First-principles data

1. a-SiO2 terminated by OH at an areal density of 4.1 nm⁻², band of the bend of OH bonded to Hf and Si (the lower in wavenumber of 2 such; one mode per cell) at the reacting site after the step (O)2HfCl2* + H2O → (O)2HfCl(OH)* + HCl (earlier: HfCl4 binds at O-H and loses Cl as HCl, then the grafted group loses Cl as HCl to another O-H), slab model with a cell area of 1.5 nm²: r2SCAN+rVV10 (remark: not checked against measurements; one small patch, and a learned potential made the glass; the product may have lower forms; less sure, as it couples to atoms that were held) IR intensity per cell with the field normal to the surface 12 km/mol
2. amorphous In-Ga-Zn-O (In:Ga:Zn = 10:1:1), In atom (bonded to 5 O; 3.21 Å from the defect) at an O vacancy holding one H (charge +1; as H on metal; the missing O was bonded to 2 In and 1 Ga; nearest metals In at 1.8 Å, In at 2.2 Å, Ga at 2.8 Å, In at 3.2 Å and In at 3.6 Å): HSE06 on r2SCAN geometries (remark: such values missed their lab check, which had only other elements; a learned potential made the glass) ¹¹⁵In quadrupolar coupling constant C_Q -237 MHz
3. CoCl2(10-14) slab, reaction Co* + 2 Cl* + 2 Hdmae(g) → Co vacancy + Co(dmae)2(g) + 2 HCl(g) (dmae = 2-dimethylaminoethoxide) at a top Co atom (originally bonded to 5 Cl), in-plane supercell area: 1.49 nm2: ωB97M-V//r2SCAN+rVV10 (remark: r2SCAN+rVV10 missed its lab check on which materials etch) net reaction energy per atom removed 3.16 eV
4. rhodium silicide (RhSi) (space group Pnma), Y diffusing by the vacancy mechanism, substitutional on the Rh site, paired with a Rh vacancy, b < a < c setting: optB86b-vdW on r2SCAN geometries (remark: not checked against measurements; an upper bound; activation energies built on it missed their lab check) migration energy along [010] 2.36 eV, upper bound on the migration barrier for three-dimensional diffusion 2.82 eV
5. diamond-cubic germanium (space group Fd-3m), substitutional Co (Co_Ge), at the measured lattice, charge -2, spin 3/2, about Td symmetry, nucleus: Co with 4 Ge at 2.35 to 2.36 Å, part of the defect and with the most spin: DD-PBE0 on HSE06 geometries (remark: transition-metal guests' couplings missed their lab check; the orbital term is left out, and may be large) A_iso(⁵⁹Co) -41.5 MHz, ⁵⁹Co dipolar hyperfine term A_dip (A_∥ = A_iso + 2A_dip) 0.00 MHz
6. hafnium diboride (HfB2) (space group P6/mmm), O bound to the Hf vacancy: r2SCAN+rVV10 on rescaled r2SCAN geometries (remark: not checked against measurements) log10 of the vacancy-to-host-atom ratio at which half of the oxygen is trapped at 100 °C -25.6, log10 of the vacancy-to-host-atom ratio at which half of the oxygen is trapped at 400 °C -14.8, log10 of the vacancy-to-host-atom ratio at which half of the oxygen is trapped at 800 °C -9.8
7. β-Si3N4(0001) with NH2 and NH coverages of 6.0 and 6.0 nm⁻², gain peak (mostly the bend of NH bonded to Hf and Si) in the infrared difference spectrum (after less before, reacting groups only, field normal to the surface, 20 cm-1 line width) of the step N-H* + N-HfCl3* → (N)2HfCl2* + HCl (earlier: HfCl4 binds at N-H and loses Cl as HCl), slab model with a cell area of 1.5 nm²: r2SCAN+rVV10 (remark: such values missed their lab check in r2SCAN+rVV10; the product may have lower forms) harmonic frequency 1064 cm-1
8. osmium (Os) (space group P6_3/mmc), self-supporting film (orientation (11-20), thickness 3.01 nm), decomposed using atomic-sphere projections, conduction along [0001] at 300 K, film of 22 atomic planes: r2SCAN (remark: magnetic here, unlike the bulk, perhaps spuriously; functionals differ widely on its moments) fraction of the ballistic conductance carried by layer 1 from the top 6.4 %, fraction of the ballistic conductance carried by layer 2 from the top 4.4 %, fraction of the ballistic conductance carried by layer 3 from the top 4.2 %, fraction of the ballistic conductance carried by layer 4 from the top 4.4 %, fraction of the ballistic conductance carried by layer 5 from the top 4.2 %, fraction of the ballistic conductance carried by layer 6 from the top 4.3 %
9. gas-phase ligand-exchange reaction CuI + SiCl4 → CuCl + SiCl3I: transition-state theory with Eckart tunneling on ωB97M-V//ωB97X-D3(BJ) (remark: not checked against measurements) log₁₀ reaction probability per collision (100 °C, high-pressure limit) -12.6, log₁₀ reaction probability per collision (200 °C, high-pressure limit) -10.8, log₁₀ reaction probability per collision (300 °C, high-pressure limit) -9.6, log₁₀ reaction probability per collision (400 °C, high-pressure limit) -8.8
10. amorphous oxide of In and Ga in the atomic ratio 1:1, In atom (bonded to 5 O; 3.64 Å from the defect) at an O vacancy with one H 2.4 Å away (charge -1; as H on metal; the missing O was bonded to 1 In and 2 Ga; the metals nearest to the vacant site are Ga at 1.3 Å, In at 1.9 Å, Ga at 2.2 Å, Ga at 3.6 Å and In at 3.6 Å): r2SCAN (remark: not checked against measurements; a learned potential made the glass; metals trap two of the electrons, and in HSE06 such forms are almost never as stable as charge +1; without the cell's charged background, about 0.2 eV higher per unit of positive charge; with the core hole its sign may differ) In 1s binding energy shift in the initial-state approximation, relative to the In mean in the pristine film 0.35 eV, initial-state In 1s core-level binding energy shift relative to the same atom in the defect-free structure -0.05 eV
11. LaCl2(CO)⁻ formation by electron attachment to gas-phase LaCl3(CO) with loss of a neutral chlorine atom: B2GP-PLYP-D3(BJ)//ωB97X-D3(BJ) (remark: not checked against measurements) 0 K thermochemical threshold energy 3.78 eV
12. aqueous-phase HF2⁻ attack cleaving the Zr–N linkage of the Zr(OH)3-NHZr(OH)3 cluster representing an oxidized zirconium nitride surface, 3 additional explicit water molecules, 1 M etchant, pathway in which the metal first binds the incoming group: ωB97M-V/SMD//B3LYP-D4 (remark: this method missed its lab check; the metal has fewer neighbors than in many solids, so may react far more easily than its film; the metal may hold too few waters; ωB97M-V's barriers on metals are below measured ones; forms with a further bridge, which can be much lower, were left out) gas-phase electronic contribution to the activation free energy at 25 °C 64.7 kJ/mol, implicit-solvent correction to the activation free energy at 25 °C 1.4 kJ/mol, ZPE part of the Gibbs barrier (25 °C) -1.1 kJ/mol, thermal contribution to the activation enthalpy (excluding zero-point energy) at 25 °C -0.1 kJ/mol, −TΔ‡S (25 °C) 0.0 kJ/mol